When an ordered monolayer of the phosphonic acid C10H6F17O3P (R-PO(OH)2 → RPO3H* + ½ H2, R = 1H,1H,2H,2H-perfluorodecyl) on bare Ni(111) (3.21 molecules per nm², 1 per cell) is calculated with r2SCAN+rVV10 on rev-vdW-DF2 geometries (remark: not checked against measurements; uncertain by about 0.2 μB), the change in the ferromagnetic slab's spin moment on coating is 0.2 μB per molecule.
When interstitial He (He_i) in cubic Al (Fm-3m) (another low site, He next to 4 Al, 1.72 Å from the nearest ideal Al site) is calculated with DFT-r2SCAN (remark: rough, from a coarse k-mesh), the relaxation volume is 14.5 Å³.